According to PBEsol, Si: silicon with 3 As added and 2 Si removed, in charge state +2, structure e81804 has an energy referenced to the starting point of -0.38 eV.